Q: What does r²SCAN give for MnAu5In [P4/mmm]?
A: The D(E) averaged from about 0.4 eV below to about 0.4 eV above EF is 0.358 states/eV per atom, the spin polarization around the Fermi energy is -16.55 % and the highest spin moment of any atom is 4.336 μ_B.

Task: estimate the rVV10 result for Cr substituting for Se (site 2 of 2) in γ-InSe [R3m] (1 in 14).
Answer: total spin moment per cell 4 μ_B and highest spin moment of any atom 3.869 μ_B

Task: estimate the HSE06 result for orthorhombic Ca₁₀InHg₅ [Cmme] (far pair).
Answer: D(E) averaged from about 0.4 eV below to about 0.4 eV above EF 0.696 states/eV per atom

Q: What does PET-MAD-S 1.6 (machine-learned potential) give for cubic LaIrGe (001) [P2₁3] (9.7 Å film)?
A: The γ_surf is 1.24 J/m².

Q: What does r²SCAN give for Sc at the Hf position (site 2 of 2) in rhombohedral ordered HfAs₀.₅P₀.₅ [R3m] (1 in 26)?
A: The substitution energy is -0.43 eV.

Q: What does HSE06 give for Cu3PS4 [I-42m]?
A: The theoretical largest spacing between adjacent energy levels near the Fermi level is 2.236 eV and the theoretical HOMO-LUMO energy gap ΔEHL is 2.236 eV.

Task: estimate the r²SCAN result for a neutral native O interstitial in hexagonal BeO [P6₃/m] (36-atom cell).
Answer: maximum displacement of a host atom from its unrelaxed position 0.800 angstrom

Q: What does PBEsol give for a neutral F vacancy in LiCaGaF6 [P312] (27-atom cell, from the pure elements)?
A: The E_f is 5.71 eV.

Task: estimate the LDA result for a neutral Cl-site vacancy in tetragonal Cs₂NbClI₅ [I4mm] (36-atom cell).
Answer: D(E) averaged from about 0.4 eV below to about 0.4 eV above EF 0.830 states/eV per atom

Q: What does r2SCAN+rVV10 give for monoclinic FePd₂Pt₂ [Cm]?
A: The ΔHf is -0.17 eV atom⁻¹.

Q: What does HISS give for orthorhombic YCu₃Al₂ [Cmmm]?
A: The D(E) averaged from about 0.4 eV below to about 0.4 eV above EF is 0.308 states/eV per atom.

Task: estimate the PBEsol result for trigonal Pd₂TeSe₆ [P3̄1m] (remark: doubtful: it relaxed to a cell whose proportions differ from the given one's by over 8%; without LO-TO splitting).
Answer: highest Γ-point phonon frequency 205 cm-1